HSE predicts that the (100) surface of IrB (P4/nmm) (8.5 Å film) has a theoretical band gap of 0.00 eV.
GGA-PBEsol predicts that intermetallic PtNi5Al6 (Cmmm) has a density of states within about 0.4 eV of the Fermi level of 0.432 states/eV per atom.
rev-vdW-DF2 predicts that a neutral Ti vacancy (11-fold site) in titanium gold arsenide (Ti6AuAs2) (P31m) (27-atom cell, from the pure elements) (remark: doubtful: it includes the strain energy of another functional's geometry) has a formation energy of 1.44 eV.
M06-SX gives Mg substituting for Be (site 1 of 3) in Zn3Be3SeTe5 (P3m1) (1 in 9) a theoretical widest gap near the Fermi level of 2.097 eV and a theoretical gap between filled and empty levels of 2.097 eV.
HSE predicts that a neutral Sb interstitial in HfMoSb4 (Cm) (48-atom cell) has a theoretical gap between filled and empty levels of 0.000 eV.
TM gives neutral Bi on the Pd site (site 1 of 4) in intermetallic Hf2Pd9Bi (P4/mmm) (24-atom cell) a density of states within about 0.4 eV of the Fermi level of 0.326 states/eV per atom.
HSE predicts that Ca2HgSn (Fm-3m) has a theoretical band gap of 0.24 eV.
PBEsol+D3(BJ) predicts that Sb substituting for Ge (site 5 of 5) in GeC (P3m1) (20% Sb) has a theoretical widest gap near the Fermi level of 0.370 eV and a theoretical gap between filled and empty levels of 0.370 eV.
r²SCAN gives Pt8PdAl2 (C2/m) a volume of 14.9 Å³ per atom.
r²SCAN gives intermetallic AgSn5 (Cmmm) a lattice constant a of 5.077 Å, a lattice constant b of 14.42 Å, a lattice constant c of 4.201 Å, a density of 7.575 g/cm³, a mean distance to the nearest neighbour of 3.117 Å and a shortest distance between two atoms of 3.025 Å.
r²SCAN gives intermetallic Sr2Ag2Zn (C2/m) a density of states within about 0.4 eV of the Fermi level of 0.522 states/eV per atom, a shear modulus (Hill average) of 15.65 GPa, a Young's modulus (Hill average) of 41.12 GPa, a Poisson's ratio (Hill average) of 0.314, a longitudinal speed of sound in a polycrystal of 3.207 km/s and a transverse speed of sound in a polycrystal of 1.672 km/s.
rSCAN predicts that Ta3Nb2CN4 (P3m1) has a density of states within about 0.4 eV of the Fermi level of 0.303 states/eV per atom.
r²SCAN gives a (010) slab of intermetallic Ca3PdNi (P2_1/m) (4.2 Å film) a mean distance to the nearest neighbour of 2.702 Å, a distance between the film's outermost nuclei of 3.025 Å and a shortest distance between two atoms of 2.201 Å.
HISS predicts that a (101) slab of niobium tungsten silicide (Nb4WSi3) (I4/mcm) (11.2 Å film) has a theoretical band gap of 0.00 eV.
GGA-PBEsol gives a (010) slab of barium copper oxide (Ba3Cu2O5) (about 8 Å thick (on the ordered crystal's own axes), with Pb for the outermost Ba) a mean distance to the nearest neighbour of 2.085 Å, a height between the outermost atoms of 6.692 Å and a distance from a replaced site to the nearest atom of the rest of the film of 2.460 Å.
GGA-PBEsol gives a (110) slab of intermetallic HfCu2In (Fm-3m) (4.5 Å film) a surface energy of 1.54 J/m².